Simulation summary

Q: What does r2SCAN with HSE06 band edges give for Cd on In's site in ZnInGaO4 (R3m) (in the growth that favours it most, with chemical potentials relative to the elements of -1.54 eV for Cd and -2.98 eV for In) (remark: not checked against measurements)?
A: The E_form at the VBM (q = +1) is 2.66 eV, the E_form at the VBM (q = -1) is 2.80 eV and the formation energy for E_F in the middle of the band gap is 1.29 eV.

Q: What does r2SCAN with HSE06 band edges give for Cr replacing Al (Cr_{Al}) in ordered Sc0.125Al0.875N (Cm) (an ordered alloy, on the 2a site with 4 N neighbours at a mean 1.91 Å, in the growth that favours it most, with chemical potentials relative to the elements of 0 eV for Cr and -1.46 eV for Al) (remark: the host itself is unstable; the chemical potentials are unsure; an unsure finite-size correction; not checked against measurements)?
A: The E_form at the VBM (q = +3) is -2.59 eV and the E_form at the VBM (q = -3) is 16.15 eV.

Q: What does r2SCAN with HSE06 band edges give for Y replacing In (Y_{In}) in ordered In0.125Al0.875N (Cm) (an ordered alloy, with chemical potentials relative to the elements of -3.73 eV for Y and 0 eV for In) (remark: not checked against measurements)?
A: The E_form at the VBM (q = 0) is 1.71 eV and the formation energy for E_F in the middle of the band gap is 1.71 eV.

Q: What does r2SCAN with HSE06 band edges give for Au replacing Ge (Au_{Ge}) in zinc-blende Ge0.5Si0.5 (in the growth that favours it most, with chemical potentials relative to the elements of -0.02 eV for Au and 0 eV for Ge) (remark: the defect may not keep this charge in a larger cell; not checked against measurements)?
A: The E_form at the VBM (q = -3) is 4.64 eV.

Q: What does r2SCAN+rVV10 with HSE06 band edges give for the Ta interstitial (Ta_{i}) in 2H-molybdenum(IV) sulfide (in the growth that favours it most, with chemical potentials relative to the elements of -0.97 eV for Ta) (remark: a lower state may be missing; the defect may not keep this charge in a larger cell; not checked against measurements)?
A: The E_form at the VBM (q = -2) is 8.48 eV and the E_form at the VBM (q = -3) is 10.11 eV.

Q: What does r2SCAN with HSE06 band edges give for the As interstitial (As_{i}) in tetragonal lead titanium oxide (P4mm) (in the growth that favours it most, with chemical potentials relative to the elements of 0 eV for As) (remark: a lower state may be missing; not checked against measurements)?
A: The E_form at the VBM (q = +3) is -1.38 eV, the E_form at the VBM (q = +2) is 0.92 eV, the E_form at the VBM (q = +1) is 2.82 eV, the E_form at the VBM (q = 0) is 5.08 eV, the E_form at the VBM (q = -1) is 6.94 eV and the formation energy for E_F in the middle of the band gap is 3.20 eV.

Task: estimate the r2SCAN with HSE06 band edges result for Si on O's site in rutile TiO2 (P42/mnm) (in the growth that favours it most, with chemical potentials relative to the elements of -1.65 eV for Si and -3.71 eV for O) (remark: an unsure finite-size correction; not checked against measurements).
Answer: E_form at the VBM (q = +6) -15.80 eV and formation energy for E_F in the middle of the band gap -5.66 eV

Task: estimate the r2SCAN with HSE06 band edges result for Hf replacing Ta (Hf_{Ta}) in anosovite-type tritantalum pentanitride (on the 4c site with 6 N neighbours at a mean 2.08 Å, with chemical potentials relative to the elements of -3 eV for Hf and -1.68 eV for Ta) (remark: not checked against measurements).
Answer: E_form at the VBM (q = +3) -0.75 eV, E_form at the VBM (q = +2) 0.20 eV, E_form at the VBM (q = +1) 1.46 eV, E_form at the VBM (q = -1) 1.83 eV and formation energy for E_F in the middle of the band gap 0.70 eV

Q: What does r2SCAN with HSE06 band edges give for the Pd interstitial (Pd_{i}) in ferroelectric orthorhombic zirconium oxide (in the growth that favours it most, with chemical potentials relative to the elements of 0 eV for Pd) (remark: a lower state may be missing; an unsure finite-size correction; not checked against measurements)?
A: The E_form at the VBM (q = +4) is -2.80 eV.

Task: estimate the r2SCAN with HSE06 band edges result for In replacing Sr (In_{Sr}) in orthorhombic strontium bismuth tantalum oxide (Cmc21) (in the growth that favours it most, with chemical potentials relative to the elements of -1.26 eV for In and -5.01 eV for Sr) (remark: not checked against measurements).
Answer: E_form at the VBM (q = +1) -1.42 eV, E_form at the VBM (q = -1) 5.08 eV and formation energy for E_F in the middle of the band gap 0.46 eV

Q: What does r2SCAN with HSE06 band edges + a hydrogenic model with r2SCAN's band mass give for interstitial Na in wurtzite ZnO (P63mc) (in the growth that favours it most, with chemical potentials relative to the elements of -0.66 eV for Na) (remark: a lower state may be missing; not checked against measurements)?
A: The E_form at the VBM (q = 0) is 1.75 eV.

Task: estimate the r2SCAN with HSE06 band edges result for the C interstitial (C_{i}) in quartz-type germanium oxide (in the growth that favours it most, with chemical potentials relative to the elements of 0 eV for C) (remark: a lower state may be missing; an unsure finite-size correction; not converged with the cell's size; not checked against measurements).
Answer: E_form at the VBM (q = +4) -6.29 eV

Task: estimate the hybrid DFT (HSE06) result for the F interstitial (F_{i}) in low quartz (silicon(IV) oxide) (with the pure elements as reservoirs) (remark: a lower state may be missing; the guest may have taken a host atom's site; not checked against measurements).
Answer: E_form at the VBM (q = +1) -0.47 eV

Q: What does r2SCAN+rVV10 with HSE06 band edges give for Sn replacing Zn (Sn_{Zn}) in zinc telluride (ZnTe) (in the growth that favours it most, with chemical potentials relative to the elements of 0 eV for Sn and -0.51 eV for Zn) (remark: the defect may not keep this charge in a larger cell; not checked against measurements)?
A: The E_form at the VBM (q = -3) is 9.12 eV and the E_form at the VBM (q = -4) is 11.67 eV.

Task: estimate the r2SCAN+rVV10 with HSE06 band edges result for Sn on As's site in α-As2Te3 (C2/m) (on the 4i site with 6 Te neighbours at a mean 2.87 Å, in the growth that favours it most, with chemical potentials relative to the elements of -0.58 eV for Sn and -0.02 eV for As) (remark: not checked against measurements).
Answer: E_form at the VBM (q = +1) -0.11 eV, E_form at the VBM (q = 0) 0.31 eV, E_form at the VBM (q = -1) 0.81 eV and formation energy for E_F in the middle of the band gap 0.27 eV

Q: What does hybrid DFT (HSE06) give for C on O's site in MgO (Fm-3m) (with the pure elements as reservoirs) (remark: not checked against measurements)?
A: The E_form at the VBM (q = -2) is 18.59 eV.

Task: estimate the r2SCAN with HSE06 band edges result for B replacing Hf (B_{Hf}) in monoclinic hafnium dioxide (in the growth that favours it most, with chemical potentials relative to the elements of -4.8 eV for B and -9.21 eV for Hf) (remark: not checked against measurements).
Answer: E_form at the VBM (q = +3) 1.07 eV, E_form at the VBM (q = +2) 1.92 eV, E_form at the VBM (q = +1) 2.75 eV, E_form at the VBM (q = -1) 4.04 eV and formation energy for E_F in the middle of the band gap 1.20 eV

Task: estimate the r2SCAN with HSE06 band edges result for the Cu interstitial (Cu_{i}) in corundum-type gallia (in the growth that favours it most, with chemical potentials relative to the elements of 0 eV for Cu) (remark: a lower state may be missing; an unsure finite-size correction; not checked against measurements).
Answer: E_form at the VBM (q = +3) -3.75 eV

Q: What does r2SCAN with HSE06 band edges give for Co replacing Al (Co_{Al}) in α-aluminum trifluoride (R-3c) (in the growth that favours it most, with chemical potentials relative to the elements of -3.39 eV for Co and -10.3 eV for Al) (remark: not checked against measurements)?
A: The E_form at the VBM (q = +1) is -1.59 eV, the E_form at the VBM (q = 0) is 0.26 eV, the E_form at the VBM (q = -1) is 5.42 eV and the formation energy for E_F in the middle of the band gap is 0.16 eV.

Q: What does r2SCAN with HSE06 band edges + a hydrogenic model with r2SCAN's band mass give for Zn replacing Ga (Zn_{Ga}) in gallium monophosphide (GaP) (in the growth that favours it most, with chemical potentials relative to the elements of -0.2 eV for Zn and -0.65 eV for Ga) (remark: not checked against measurements)?
A: The E_form at the VBM (q = 0) is 0.90 eV.

Task: estimate the hybrid DFT (HSE06) result for Li on Si's site in beta-Si3N4 (P63/m) (with the pure elements as reservoirs) (remark: not checked against measurements).
Answer: E_form at the VBM (q = -3) 12.50 eV

Q: What does hybrid DFT (HSE06) give for the As interstitial (As_{i}) in ordered Hf0.5Zr0.5O2 (P-1) (an ordered alloy, with the pure elements as reservoirs) (remark: a lower state may be missing; an unsure finite-size correction; not checked against measurements)?
A: The E_form at the VBM (q = +5) is -6.68 eV.

Task: estimate the r2SCAN with HSE06 band edges result for Ta on Ga's site in zinc-blende GaAs (F-43m) (in the growth that favours it most, with chemical potentials relative to the elements of -0.93 eV for Ta and -0.57 eV for Ga) (remark: not checked against measurements).
Answer: E_form at the VBM (q = +2) 1.93 eV, E_form at the VBM (q = +1) 2.11 eV, E_form at the VBM (q = 0) 2.65 eV, E_form at the VBM (q = -1) 4.35 eV, E_form at the VBM (q = -2) 6.28 eV and formation energy for E_F in the middle of the band gap 2.65 eV

Q: What does r2SCAN with HSE06 band edges give for Ti replacing C (Ti_{C}) in 4H-carborundum (on the 2b site with 4 Si neighbours at a mean 1.88 Å, in the growth that favours it most, with chemical potentials relative to the elements of -1.56 eV for Ti and -0.54 eV for C) (remark: not converged with the cell's size; an unsure finite-size correction; not checked against measurements)?
A: The E_form at the VBM (q = +3) is 4.29 eV.

Task: estimate the r2SCAN with HSE06 band edges result for the Mo interstitial (Mo_{i}) in cubic cerium(IV) oxide (in the growth that favours it most, with chemical potentials relative to the elements of -0.04 eV for Mo) (remark: a lower state may be missing; not checked against measurements).
Answer: E_form at the VBM (q = +3) -6.19 eV, E_form at the VBM (q = +2) -4.46 eV and formation energy for E_F in the middle of the band gap -0.84 eV

Task: estimate the r2SCAN with HSE06 band edges result for Rh replacing Al (Rh_{Al}) in α-aluminium oxide (in the growth that favours it most, with chemical potentials relative to the elements of 0 eV for Rh and -5.93 eV for Al) (remark: an unsure finite-size correction; not checked against measurements).
Answer: E_form at the VBM (q = +3) -2.31 eV, E_form at the VBM (q = -3) 20.66 eV and E_form at the VBM (q = -4) 28.17 eV

Task: estimate the r2SCAN+rVV10 with HSE06 band edges result for Ge on As's site in In3AlAs4 (P-43m) (an ordered alloy, in the growth that favours it most, with chemical potentials relative to the elements of 0 eV for Ge and -0.72 eV for As) (remark: not checked against measurements).
Answer: E_form at the VBM (q = -1) 1.31 eV and formation energy for E_F in the middle of the band gap 0.79 eV

Task: estimate the r2SCAN with HSE06 band edges result for the Ni interstitial (Ni_{i}) in cassiterite (tin(IV) oxide) (in the growth that favours it most, with chemical potentials relative to the elements of 0 eV for Ni) (remark: a lower state may be missing; not checked against measurements).
Answer: E_form at the VBM (q = +2) -3.43 eV and formation energy for E_F in the middle of the band gap -0.58 eV

Task: estimate the r2SCAN with HSE06 band edges result for Au on Si's site in Si2ON2 (Cmc21) (in the growth that favours it most, with chemical potentials relative to the elements of 0 eV for Au and -1.69 eV for Si) (remark: an unsure finite-size correction; not converged with the cell's size; not checked against measurements).
Answer: E_form at the VBM (q = -5) 31.19 eV

Task: estimate the r2SCAN with HSE06 band edges result for Y replacing Cd (Y_{Cd}) in hawleyite (cadmium(II) sulfide) (in the growth that favours it most, with chemical potentials relative to the elements of -3.62 eV for Y and 0 eV for Cd) (remark: not checked against measurements).
Answer: E_form at the VBM (q = +1) -0.92 eV and formation energy for E_F in the middle of the band gap 0.14 eV

Task: estimate the hybrid DFT (HSE06) result for the Si interstitial (Si_{i}) in aluminium arsenide (AlAs) (with the pure elements as reservoirs) (remark: a lower state may be missing; the guest may have taken a host atom's site; not checked against measurements).
Answer: E_form at the VBM (q = +4) 1.52 eV and E_form at the VBM (q = -2) 8.34 eV

Task: estimate the r2SCAN+rVV10 with HSE06 band edges result for Al on Bi's site in rhombohedral Bi2Te3 (R-3m) (in the growth that favours it most, with chemical potentials relative to the elements of -1.21 eV for Al and -0.57 eV for Bi) (remark: the defect may not keep this charge in a larger cell; not checked against measurements).
Answer: E_form at the VBM (q = -1) 1.51 eV and E_form at the VBM (q = -2) 2.60 eV